Calculated properties

Formula	System	Theory	Remark	Mean initial-state chemical shift in O 1s binding energy with respect to the same sites in the defect-free host [eV]
amorphous gallium zinc oxide with an atomic Ga:Zn ratio of 1:5	12 O atoms (those within 4 Å of the defect) at an O vacancy holding one H (charge -1; as H on metal; the missing O was bonded to 1 Ga and 3 Zn; nearest metals Zn at 1.6 Å, Zn at 2.2 Å, Zn at 2.2 Å, Ga at 2.3 Å and Zn at 3.3 Å)	r2SCAN	not checked against measurements; a learned potential made the glass; it may ionize in a larger cell; metals trap two of the electrons, and in HSE06 such forms are almost never as stable as charge +1; without the cell's charged background, about 0.2 eV higher per unit of positive charge	-0.15